Calculated properties

Formula	Space group	System	Method	Remark	Result
KPbP	Imma	-	DFT (PBE)	doubtful	DOS within ~0.4 eV of EF 0.286 states/eV per atom
orthorhombic TiTa2NbAl12	Pmmm, no. 47	neutral point defect Al_Ta, 32-atom cell	DFT (r2SCAN)	-	DOS within ~0.4 eV of EF 0.274 states/eV per atom
monoclinic CaSb2	P21/m, no. 11	-	DFT (r2SCAN)	-	DOS within ~0.4 eV of EF 0.200 states/eV per atom
hexagonal CaLaSn	P63/mmc, no. 194	-	DFT (r2SCAN)	-	DOS within ~0.4 eV of EF 0.656 states/eV per atom
cubic NbNiSi	F-43m, no. 216	-	DFT (PBEsol)	doubtful	DOS within ~0.4 eV of EF 0.855 states/eV per atom
cubic CoFe2O4	Fd-3m, no. 227	-	PW91	-	DOS within ~0.4 eV of EF 0.715 states/eV per atom; electron spin polarization in an energy window around EF -93.60 %; highest spin moment of any atom 2.188 μ_B
orthorhombic TiN	Immm, no. 71	-	DFT (r2SCAN)	-	DOS within ~0.4 eV of EF 0.401 states/eV per atom
Nb2VSi6	C222	neutral V-on-Si antisite (next to 2 Nb, 5 Si and 3 V), 36-atom cell	DFT (PBEsol)	-	DOS within ~0.4 eV of EF 0.405 states/eV per atom
Ag	Fm-3m	Zn substituting for Ag, 1 in 27	DFT (PBE)	doubtful	DOS within ~0.4 eV of EF 0.318 states/eV per atom
monoclinic IrPd2NiGe2	P21/m, no. 11	-	DFT (r2SCAN)	-	DOS within ~0.4 eV of EF 0.362 states/eV per atom
Pt2GeSi	Pmc21	As substituting for Ge, 1 in 8	DFT (r2SCAN)	-	DOS within ~0.4 eV of EF 0.249 states/eV per atom
hexagonal YSi2	-	-	DFT (PBE)	-	DOS within ~0.4 eV of EF 0.522 states/eV per atom
C40 NbSi2	P6422, no. 181	-	DFT (LDA)	-	DOS within ~0.4 eV of EF 0.325 states/eV per atom
trigonal Sn2Ge3Si7	P3m1, no. 156	-	vdW-DF2	-	DOS within ~0.4 eV of EF 0.093 states/eV per atom
pyrite-type IrO2	-	-	DFT (r2SCAN)	doubtful	DOS within ~0.4 eV of EF 0.606 states/eV per atom
trigonal HfZrSe2Te2	P3m1, no. 156	-	r2SCAN+D3(BJ)	-	DOS within ~0.4 eV of EF 0.131 states/eV per atom